First-principles data

KLi3PbO4 (space group P-1), (120) surface plane, top layer Li, then Li, Li and 3 O, from the bulk band edges | HSE06 | electron affinity 2.88 eV
AgBSe2 (space group I-42d), interstitial H | r²SCAN with HSE06 band edges | zero phonon line (electron capture at charge +1) 1.55 eV | relaxation energy (electron capture at charge +1) 1.73 eV
α-quartz GeO2 (space group P3121), Al on Ge's site next to a vacancy of O | HSE06 (remark: a lower state of Al_Ge–v_O(+2) may be missing; shallow levels aren't counted) | highest stable charge 2 e
Bi3ScO6 (space group R-3), Bi interstitial | DD-RSH-CAM (remark: further charges may be stable) | transition level above valence band (+3/+1) 2.08 eV | transition level below conduction band (+3/+1) 1.98 eV | transition level above valence band (+1/-1) 2.79 eV | transition level below conduction band (+1/-1) 1.27 eV